First-principles data

According to PBEsol, polar orthorhombic HfO$_{2}$ (space group 29) with a cation-site Ti fraction of 6.25% (polar-phase (001) in-plane lattice, ε$_{∥}$ = +2%, this phase in its lowest-energy epitaxial orientation, single quasirandom Hf$_{30}$Ti$_{2}$O$_{64}$ supercell) (remark: not checked against measurements) has a shortest pseudocubic lattice parameter of 4.948 Å, a median of the three pseudocubic lattice parameters of 5.098 Å and a longest pseudocubic lattice parameter of 5.323 Å. According to PBE0-D3(BJ)/SMD//B3LYP-D4, the aqueous oxidation of the Si-C bond in Si(OH)$_{2}$F-CH$_{2}$SiH$_{3}$, a cluster model of SiC or SiCO, by the HO$_{2}$⁻ anion (extra explicit H2O: 3, etchant: 1 mol/L, reaction type: multistep oxidation) (remark: this method missed its lab check) has a Gibbs free energy of the reactant complex relative to the separated reactants at 25 °C of -21.2 kJ mol⁻¹, a relative Gibbs energy of TS1 (Si-O formation, 25 °C, separated reactants taken as zero) of 17.5 kJ mol⁻¹, a Gibbs free energy change for forming the intermediate adduct from the separated reactants at 25 °C of -2.9 kJ mol⁻¹, a second-transition-state Gibbs free energy relative to the reactant asymptote, C-O forms, Si-C breaks, O-O breaks and H transfer, 25 °C of 92.6 kJ mol⁻¹ and a G(product complex) − G(separated reactants) at 25 °C of -319.7 kJ mol⁻¹. According to r2SCAN+rVV10, one H2 molecule in glassy La$_{2}$Si$_{2}$O$_{7}$ (at one cell's bottleneck, in a ring of 3 La, 1 Si and 4 O atoms, centred 1.73 Å from the nearest atom of the undisturbed glass, closest contact H to O 1.99 Å, at the transition state) (remark: a learned potential made the glass; bonds of the glass change; a lower path may be missing) has a highest harmonic normal-mode frequency of the gas species with the glass network fixed of 4180 1/cm, a harmonic wavenumber ν̃ of the 2nd highest guest mode in a rigid glass matrix of 880 1/cm, a 3rd highest harmonic frequency from the guest-only partial Hessian of 750 1/cm, a 4th highest harmonic frequency of the guest (host atoms fixed) of 660 1/cm and a 5th highest harmonic frequency of the guest (host atoms fixed) of 540 1/cm. At the PBEsol on HSE06 geometries level, interstitial H (charge +1; 0.2 Å into the amorphous SiO2 from the SiO2/HfO2 interface nearest the channel's lower face; nearest its centre are H at 0.0 Å, O at 1.0 Å and O at 1.8 Å) in a stack of HfO2/SiO2 on Si(110) (remark: atoms' shifts narrowly missed their lab check; one small model of the interface) shows a change in initial-state O 1s binding energy caused by the defect at one atom 1.0 Å from its centre of 1.22 eV, a change in initial-state O 1s binding energy caused by the defect at one atom 1.8 Å from its centre of 0.62 eV, a change in initial-state Si 2p binding energy caused by the defect at one atom 2.2 Å from its centre of 0.52 eV, a change in initial-state O 1s binding energy caused by the defect at one atom 2.5 Å from its centre of 0.28 eV, a change in initial-state O 1s binding energy caused by the defect at one atom 2.6 Å from its centre of 0.19 eV and a change in initial-state Hf 4f binding energy caused by the defect at one atom 2.7 Å from its centre of 0.05 eV. According to r2SCAN+rVV10, the reaction As-Se + NH3 → As-NH2 + H-Se of one molecule with one As-Se bond in glassy As$_{2}$Se$_{3}$ (one 2.41 Å bond taken as typical, in a 94° As–Se–As linkage with 3 Se on the attacked As and 2 As on the leaving-group Se, reactant state with the molecule nearby) (remark: a learned potential made the glass; other bonds change too) has an atoms-in-molecules (AIM) charge on the As undergoing attack of 0.50 e, a QTAIM charge of the leaving Se atom of -0.41 e, an AIM charge on the nitrogen atom from the reactant molecule of -1.25 e and a Bader charge on the transferred H atom of 0.47 e. At the HSE06 on r2SCAN geometries level, an In atom (neighbours O at 2.03, 2.06, 2.12, 2.23 and 2.40 Å; nearest metal In at 3.27 Å; 2.74 Å from the defect) at interstitial H (charge +1; as a hydroxyl; nearest metals In at 2.5 Å, In at 2.6 Å, In at 2.7 Å, In at 2.8 Å and In at 3.2 Å) in amorphous In-Zn-O with In:Zn = 5:1 (remark: such values missed their lab check, which had only other elements; a learned potential made the glass) shows a ¹¹⁵In quadrupolar coupling constant C_Q of -342 MHz and a η (EFG) of 0.48. According to LC-ωPBE-D3(BJ)/SMD//B3LYP-D4, the aqueous cleavage of the Sn-O bond of Sn(OH)3-OSn(OH)2CH3 (a cluster model of a tin-oxo resist) by F⁻ (3 additional explicit waters, etchant concentration 1 mol/L, via initial coordination of the entering group to the metal) (remark: this method missed its lab check; the change with temperature is unreliable; the metal has fewer neighbors than in many solids, so may react far more easily than its film; the metal may hold too few waters; ωB97M-V's barriers on metals are below measured ones; forms with a further bridge, which can be much lower, were left out) has a log10 of the reaction rate per bond in 1/s from the Eyring equation at 80 °C with 1 M etchant of 6.5. At the HSE06 level, a ruthenium interstitial defect (Ru$_\text{i}$) in trigonal Te [P3$_{1}$21] (chemical potentials referenced to the elemental phases) (remark: an unsure finite-size correction; a lower state may be missing; a hybrid suits this metal reservoir poorly; not checked against measurements) shows a favoured charge state with the Fermi energy at the middle of the band gap of 1 e. At the harmonic transition-state theory on optB88-vdW//rev-vdW-DF2 level, acac* → CH$_{3}$C(O)CC(CH$_{3}$)O* + H* on Co/Si-terminated CoSi$_{2}$(110) (acac: acetylacetonate) (remark: the same calculation in rev-vdW-DF2 missed its lab check on barriers; the surface itself rearranges) shows a lg(k$_{rev}$/s⁻¹) at 300 °C, site-normalised, unit coverages of 9.4. According to RPBE//rev-vdW-DF2, the cleavage of CH$_{3}$OH* into CH$_{2}$OH* and H* on the (111) face of rhodium predosed with 2.5 Me-amd per square nanometre (1.57 nm² cell, Me-amd: N,N'-dimethylacetamidinate) (remark: any barrier to entering the layer is left out) has a TS energy vs. gas-phase reactant of 1.13 eV. According to r2SCAN+rVV10//rev-vdW-DF2, HI* dissociation into H* and I* on CH$_{2}$CHCHCH$_{2}$-covered Mo(110) (CH$_{2}$CHCHCH$_{2}$ coverage 1.8 nm⁻²) (slab cell with a surface area of 1.12 nm²) (remark: not checked against measurements; the layer has a lower arrangement that the search missed) has a reaction energy with each species adsorbed separately of -2.95 eV. According to PBEsol, the band of the skeletal bend at Mo bonded to Cl, N and two O (one mode per cell) at the reacting site after the step N-H* + MoO2Cl2 → N-MoO2Cl* + HCl on TiN(111), with a full layer of NH in the places of the next N (0.9 nm² cell) (remark: not checked against measurements; an idealized termination; the product may have lower forms) has an IR intensity per cell from the dynamic dipole normal to the surface of 0.8 km/mol. According to rev-vdW-DF2, the TiSi(210) slab with one Hf atom substituted at the Ti site 3.1 Å below its Si/Ti-terminated surface (axes labelled so that b < c < a) (remark: this method missed its lab check on pure metals) has a substitution energy of Hf for Ti relative to bulk Hf and bulk Ti of 0.02 eV and a ΔE$_{seg}$ (this site minus the equivalent site at 5.1 Å depth) of -0.09 eV. According to ωB97M-V/SMD//B3LYP-D4, Si-N bond cleavage in Si(NH$_{2}$)(OH)$_{2}$-NHSiH$_{3}$ (silicon nitride cluster model) by HO$_{2}$⁻ in water, O-O bond of HO$_{2}$⁻ retained (associative pathway, 3 additional explicit waters, etchant concentration 1 mol/L) (remark: this method missed its lab check; a deeper minimum may come first, from which it would be higher; ωB97M-V's Si-N barriers are far below those from measured etch rates) has a contribution of the gas-phase electronic energy to Δ‡G at T = 25 °C of -99.7 kJ mol⁻¹, a ΔΔG‡_solv (continuum model, 25 °C) of 69.7 kJ mol⁻¹, a zero-point component ΔE$_{ZPE}$ of the Gibbs activation energy at 25 °C of 9.9 kJ mol⁻¹, a thermal enthalpy contribution to ΔG‡ at 25 °C of -5.3 kJ mol⁻¹ and a ΔG‡ − ΔH‡ at 25 °C (entropic term, −TΔS‡) of 64.5 kJ mol⁻¹. At the ωB97M-V/SMD//B3LYP-D4 with no outer waters level, the [Ru(C$_{3}$H$_{3}$O$_{4}$)(H$_{2}$O)$_{4}$]⁺ cation in water (octahedral, singlet, ligand bound by 2 carboxyl O, protonated at carboxyl O; ligand, in any protonation state: malonate) shows a minimum WBI of the Ru–O bonds to the ligand's carboxyl donor atoms of 0.32, a maximum bond order (Wiberg) between Ru and a coordinated carboxyl O of 0.37, a minimum Ru–water Wiberg bond order of 0.26 and a Ru–H₂O Wiberg bond order (highest value) of 0.29. According to r2SCAN+rVV10//rev-vdW-DF2, H transfer from adsorbed Si$_{3}$H$_{8}$ to the surface, leaving adsorbed SiH$_{3}$SiH$_{2}$SiH$_{2}$, on Si-terminated C54-TiSi$_{2}$(111) already bearing 3.7 N(CH$_{3}$)$_{2}$ per square nanometer (slab cell with a surface area of 1.36 nm²) (remark: the same calculation in rev-vdW-DF2 missed its lab check on clean surfaces' barriers; an adsorbed state may be short-lived; it may split as it lands; the surface itself rearranges; the layer rearranges into a higher form than its reference, and a lower one may exist) has an activation energy from the adsorbed reactant of 1.03 eV. According to ωB97X-D3(BJ), the reactant complex of the gas-phase oxidative addition Rh(EtCp) + CH3CH2I → Rh(C2H5)(EtCp)I (triplet spin state) has an entropy with respect to the infinitely separated reactants (298 K, 1 bar) of -175.9 J/(mol K), a sum of Hirshfeld atomic charges Σq over the fragment from reactant 1 of -0.16 e and an excess of spin-up over spin-down electrons on the first reactant's atoms of 1.88. According to PW6B95-D3(BJ)//ωB97X-D3(BJ), the gas-phase silylation Pt(CH$_{3}$)$_{2}$(1,5-C8H12) + SiH$_{2}$Cl$_{2}$ → Pt(SiHCl$_{2}$)(CH$_{3}$)(1,5-C8H12) + CH$_{4}$ (cod: 1,5-cyclooctadiene) (remark: not checked against measurements) has a 298 K enthalpy of the transition structure for elementary step 1 of 2 on the singlet PES relative to infinitely separated reactants of 46.6 kJ mol⁻¹. At the ωB97M-V//r2SCAN+rVV10 level, the reaction H2(g) + CH3* → H* + CH4(g) (exchange with a surface group; the molecule's H atom bonds to the surface group's C atom, and the rest of the molecule stays on the surface) at a surface In atom on otherwise clean InSb(110) surface (H on an adjacent Sb, 1.80 nm² surface cell) (remark: not checked against measurements) shows an E$_{ads}$ before reaction (negative = bound) of -0.11 eV, an energy change on going from the separated reactants to the separated products of -0.11 eV, a reaction energy from separated reactants to adsorbed products, before desorption of -0.36 eV and a desorption energy of the gaseous product of 0.25 eV. According to r2SCAN+rVV10 on rev-vdW-DF2 geometries, an ordered monolayer of the carboxylic acid C11H5F17O2 (R-COOH → RCOO* + ½ H2, R = 1H,1H,2H,2H-perfluorodecyl) on bare WC(0001), ending in W (packing density 2.28 molecules/nm², 1 per supercell) (remark: not checked against measurements; a carboxylate has bent over, and binds through its carbon too) has an average reaction energy per adsorbate (uncoated surface and gas as reference, negative = favourable) of -2.59 eV. At the HSE06 on r2SCAN geometries level, a Ga atom (bonded to 4 O; 3.33 Å from the defect) at an O vacancy (charge +2; the missing O was bonded to 3 Ga; nearest metals Ga at 2.2 Å, Ga at 2.5 Å, Ga at 2.6 Å, Ga at 3.1 Å and Zn at 3.1 Å) in amorphous Ga-Zn-O with Ga:Zn = 5:1 (remark: such values missed their lab check; a learned potential made the glass) shows a NQCC C_Q for Ga-71 of 19.8 MHz. At the B3LYP-D4/C-PCM level, the Ge(OH)$_{3}$-OGe(OH)$_{3}$ cluster (model for GeO$_{2}$) at the second transition state of aqueous Ge-O bond cleavage by acid hydrolysis with H$_{3}$O⁺ (1 further explicit water, etchant at 1 mol/L, associative path; at this point: H transfer) shows a r(Ge–O_leaving) of 1.894 Å and an absolute value of the imaginary frequency of 331 1/cm. At the r2SCAN ΔSCF on r2SCAN+rVV10 geometries level, a surface O atom (bonded to Si, and to Sb of the adsorbate; 0.3 Å below the adsorbate-free surface's top heavy atom) beside the adsorbed product of the step O-Sb(OEt)2* + H2O → O-Sb(OH)(OEt)* + EtOH (earlier: Sb(OEt)3 binds at O-H and loses OEt as EtOH) on hydroxylated α-cristobalite SiO$_{2}$(101) (single silanols, 4.9 OH/nm²) (surface concentration Γ = 0.61 nm⁻²) (remark: its lab check passed, but had no case like this; the product may have lower forms; less sure, as electrons probably drifted into a level that the hole pulls down) shows an O 1s binding energy (referenced to the vacuum level of the adsorbate-free surface, calibrated to one measured line) of 537.29 eV, an E$_{B}$(O 1s) − E$_{B}$(substrate O 1s) of -0.68 eV and a relaxation contribution to the O 1s chemical shift with respect to the substrate peak of -0.57 eV. According to r2SCAN, an O atom (bonded to 3 In at 2.02 to 2.18 Å) in amorphous mixed oxide of indium, gallium and zinc in the atomic proportions 10:1:1 (pristine structure from quench run 5) (remark: such values missed their lab check; a learned potential made the glass) has an electric quadrupole coupling constant C_Q of the O-17 nucleus of 2.33 MHz and a η (EFG) of 0.78.